Computed values

We ran PBEsol on Ni5PtB6 in No. 8 and found that its volume is 9.1 Å³/atom. When ordered Hf1.5Zr0.5CN in No. 123 is calculated with LDA, the volume is 11.7 Å³/atom. When CuGaAl in No. 216 is calculated with vdW-DF3-opt2, the volume is 15.7 Å³/atom. When Y2PdZnO6 in No. 148 is calculated with r2SCAN, the volume is 11.6 Å³/atom. When SrBi2ZrO6 in No. 146 is calculated with AM05, the volume is 15.7 Å³/atom. When NbCu2 in No. 139 is calculated with BEEF-vdW, the volume is 14.3 Å³/atom. When Ca2PbBr6 in No. 12 is calculated with HSE06+D3(BJ), the volume is 32.3 Å³/atom. We ran HISS on ordered W0.75Mo1.25Ta in No. 44 and found that its volume is 16.2 Å³/atom. When chalcopyrite CuBSe2 is calculated with r2SCAN0, the volume is 16.8 Å³/atom. When PbCd4Te5 in No. 44 is calculated with LDA, the volume is 35.5 Å³/atom. We ran PET-OMAD-S (machine-learned potential) on Ga3PAsN in No. 44 and found that its volume is 17.5 Å³/atom. We ran LDA on TiNi2Pb in No. 225 and found that its volume is 13.8 Å³/atom.